With ωB97X-D3(BJ), we obtain for the exit-channel complex of the gas-phase MoCl5 + In(CH3)3 → Mo(CH3)Cl4 + In(CH3)2Cl ligand exchange (2S+1 = 2) a Mo–Cl distance (bond broken in the reaction) of 2.57 Å, a Mo-Cl Mayer bond order (bond broken by the reaction) of 0.63, an In–C distance (bond broken in the reaction) of 3.71 Å, an In-C Mayer bond order (bond broken by the reaction) of 0.00, a Mo-C bond distance (bond that forms during the reaction) of 2.12 Å and a MBO of the Mo–C bond that forms in the reaction of 1.11.
Calculations on the exit-channel complex of the gas-phase MoOCl4 + In(CH3)3 → MoO(CH3)Cl3 + In(CH3)2Cl ligand exchange (singlet state) with ωB97X-D3(BJ) yield a Mo–Cl distance (bond broken in the reaction) of 2.65 Å, a Mo-Cl Mayer bond order (bond broken by the reaction) of 0.55, an In–C distance (bond broken in the reaction) of 3.88 Å, an In-C Mayer bond order (bond broken by the reaction) of 0.00, a Mo-C bond distance (bond that forms during the reaction) of 2.12 Å and a MBO of the Mo–C bond that forms in the reaction of 1.10.
With ωB97X-D3(BJ), we obtain for the gas-phase protolysis Mo((CH3)3CN)2Cl2 + HCOOH → Mo((CH3)3CN)2(HCOO)Cl + HCl a R_Mo–Cl (reacting bond in reactant 1) of 2.29 Å, a Mo–Cl Mayer bond order in the first reactant (reacting bond) of 0.93, a q_Hirshfeld(Mo) in the first reactant of 0.70 e, a r(H-O) for the reacting bond of reactant 2 of 0.97 Å and a H-O Mayer BO (reacting bond, reactant 2) of 0.95.
Calculations on the transition state of the gas-phase protolysis MoCp2Cl2 + CH3OH → Mo(CH3O)Cp2Cl + HCl (on the singlet surface) with ωB97X-D3(BJ) yield a length of the breaking Mo–Cl bond of 3.21 Å, a Mayer bond order for the Mo-Cl bond being cleaved of 0.35, a length of the breaking H–O bond of 0.99 Å, a Mayer bond order for the H-O bond being cleaved of 0.86, a forming Mo–O bond length of 2.98 Å and a Mayer's bond order for the nascent molybdenum-oxygen bond of 0.17.